Computed values

At the r2SCAN level, Ba3SrSn2O6 (barium strontium tin oxide) in P-3m1, no. 164 shows a splitting of the top two valence bands of 0.86 eV.

At the r2SCAN level, LuCuS2 in Pnma shows a splitting of the top two valence bands of 0.00 eV.